Simulation summary

ScFeC (space group P4₂/mmc), (001)-oriented surface
functional: r²SCAN
workfunction: 2.89 eV

NbWMn2 (space group Fm-3m), (110) surface, no spin
functional: r²SCAN
workfunction: 4.56 eV